First-principles data

Crystal	Symmetry	Case	Functional	Remark	Relative energy E_rel (reference: Immm ordering) [meV atom⁻¹]
Ba2SrO3	C2/m	C2/m order	SevenNet-0 (machine-learned potential)	-	-1.043
SrCa2Te3	C2/m	C2/m order	B1WC	doubtful: it includes the strain energy of another functional's geometry	-2.719